Calculated properties

We ran DFT-HSE06 on Ir4Zn3Sn (I4/mmm, no. 139) and found that its bulk elastic modulus is 227 GPa.
We ran DFT-HSE06 on SnSTe (F-43m) and found that its bulk elastic modulus is 36 GPa.